Fe2PtNi [#123], 1 + 1 superlattice by PW91 → magnetic moment 1.67 μB/atom
Al2YLaO6 [#148], 2 + 2 superlattice by PBEsol → electron effective mass 1.69 m_e
LiBiTiSnO6 [R3], 1 + 1 superlattice by HSE03 → theoretical band gap 3.29 eV
GaAlNb6 [#200], 1 + 1 superlattice by PET-MAD-S 1.6 (machine-learned potential) → formation energy -0.24 eV/atom